First-principles data

Formula & Space group & System & Method & Remark & Result \\
\hline
pentatitanium trisilicide & P6$_3$/mcm & V_Si–S complex, S next to 9 Ti and 2 Si & r²SCAN & not checked against measurements & binding energy of interstitial S to the vacancy (positive if they attract, without zero-point energy) 1.80 eV; binding energy of interstitial S to the vacancy (positive if they attract, with zero-point energy) 1.81 eV \\
gas-phase protonolysis TS for Sn(CH$_3$O)$_3$(CH$_3$) + CH$_3$OH → Sn(CH$_3$O)$_4$ + CH$_4$ & - & singlet path & ωB97X-D3(BJ) & - & magnitude of the imaginary frequency 1445 cm-1; total Hirshfeld charge on the first reactant's atoms -0.02 e \\
gaseous SeMe(NHtBu) & - & name: (tert-butylamido)(methyl)selenium & PBE0-D3(BJ)//ωB97X-D3(BJ) & not checked against measurements & vertical ionization energy 8.07 eV \\
(0001) face of β-Si$_3$N$_4$ bearing 6.0 NH$_2$ and 6.0 NH per 100 Å² & - & reaction N-H* + SiH2(NMe2)2 → N-SiH2(NMe2)* + HNMe2 (first ligand exchange), 1.50 nm² cell & r2SCAN+rVV10 & not checked against measurements & adsorption energy before reaction (negative if bound) -0.56 eV; reaction energy (from the separated reactants to the separated products) -0.34 eV; reaction energy (from the separated reactants to the separated products, at the best site found) -0.43 eV; reaction energy (from the separated reactants to the adsorbed products, before desorption) -0.61 eV; desorption energy of the gaseous product 0.26 eV \\
attack by H$_2$O$_2$, with retention of its O–O bond, that ruptures the V–O bond of a VO(OH)$_2$-OVO(OH)$_2$ cluster representing V$_2$O$_5$ in aqueous medium & - & 3 further explicit waters, etchant at 1 mol/L, a path on which the metal first binds the new group & ωB97M-V/C-PCM//B3LYP-D4 & this method missed its lab check; the metal has fewer neighbors than in many solids, so may react far more easily than its film; the metal may hold too few waters; ωB97M-V's barriers on metals are below measured ones; forms with a further bridge, which can be much lower, were left out & Gibbs energy barrier at 25 °C (largest rise from the reactants or any minimum reached first) 51.4 kJ/mol; log10 of the Eyring rate per bond in s⁻¹ (25 °C, 1 mol/L of etchant) 3.8 \\
amorphous indium gallium oxide with an atomic In:Ga ratio of 3:1 & - & In atom (bonded to 5 O; to 6 O without the defect; 2.26 Å from the defect) at an O vacancy (charge 0; the missing O was bonded to 3 In; nearest metals In at 1.6 Å, In at 1.8 Å, In at 2.3 Å, Ga at 3.6 Å and In at 3.8 Å) & r²SCAN & not checked against measurements; a learned potential made the glass; with the core hole its sign may differ & initial-state In 1s binding-energy shift (relative to its element's mean in the defect-free film) 0.59 eV; initial-state In 1s binding-energy shift (relative to the same atom without the defect) 0.25 eV \\
one H atom on free-standing monolayer h-BN with a Stone–Wales defect & - & the relaxed defect's two sides differ, and one is called the upper, where it lands from below & r2SCAN+rVV10 & the atom heals the defect & height above the sheet's mid-plane -1.30 Å; Bader charge of H -0.48 e; magnetic moment in the PAW sphere of H 0.07 μB; shortest distance from the guest H to the sheet's B 1.31 Å; largest displacement of an atom of the sheet 0.14 Å; net spin moment 1 μB \\
Zn2SnO4 (P4122) with F on 1.56% of the O sites (7.7×10²⁰ cm⁻³) & - & periodic array of neutral dopants, site beside 3 Zn and 1 Sn, at the undoped r2SCAN lattice, site symmetry 1, no spin-orbit coupling & LAK on r2SCAN geometries & not checked against measurements; another form is close in energy, and other methods may prefer it & Fermi level above the conduction band edge 0.936 eV \\
hydroxylated anatase TiO$_2$(001) at a terminal OH coverage of 4.7 nm⁻² & - & O atom (in C3H9O3Ti; bonded to C and Ti; one of 2 alike) of the adsorbed product of the step O-H* + Ti(OMe)4 → O-Ti(OMe)3* + MeOH, coverage 0.78 per nm² & PBEsol ΔSCF on r2SCAN+rVV10 geometries & not checked against measurements; the real surface's full reconstruction is left out; the product may have lower forms & core-level O 1s binding-energy shift (relative to O bonded to C and Ti in gaseous Ti(OMe)4) 0.13 eV \\
GaAlAs$_2$ (P-4m2) doped with cadmium to 6.8×10²⁰ cm⁻³ (6.25% of the aluminum sites) & - & ordered alloy, periodic array of neutral dopants, at the undoped r2SCAN lattice, no spin-orbit coupling & r²SCAN & not checked against measurements & shift of the valence band edge on doping (aligned at the host's cores) 0.118 eV; spectral weight kept by the valence band edge 90 %; share of the valence band edge on Cd 3.5 %; shift of the conduction band edge on doping (aligned at the host's cores) 0.037 eV; spectral weight kept by the conduction band edge 97 %; share of the conduction band edge on Cd 0.2 % \\
(CH$_3$)$_3$CNH$_2$ adsorbed on Rh(111) precovered with 2.5 Me-amd per nm² & - & 1.57 nm² cell, Me-amd: N,N'-dimethylacetamidinate & optB88-vdW//rev-vdW-DF2 & the same calculation in rev-vdW-DF2 missed its lab check on clean surfaces & adsorption energy (negative if bound) -1.24 eV \\
transfer of a CH$_3$CH(CH$_2$)CH$_3$ ligand from adsorbed Al(CH$_3$CH(CH$_2$)CH$_3$)2(Cp) to the Al-terminated NiAl(100) surface, leaving Al(CH$_3$CH(CH$_2$)CH$_3$)(Cp)* & - & - & harmonic transition-state theory on optB88-vdW//rev-vdW-DF2 & the same calculation in rev-vdW-DF2 missed its lab check on barriers; an adsorbate's ring lies on the surface, and has nearly left its metal & log10 of the backward rate constant in s⁻¹ (300 °C, per site at unit coverages) 0.4 \\